Calculated properties

Crystal & Space group & Method & Remark & Result \\
\hline
ordered AcGa0.5Al0.5O3 & No. 225 & PBEsol & - & bulk modulus 193 GPa \\
Ba8GdZrTi5TaO24 & Cm & r²SCAN & the magnetic order is undecided & largest atomic moment 6.81 μB; magnetisation 0.15 T; lead of parallel spins over the best other order 0.0 meV per magnetic atom \\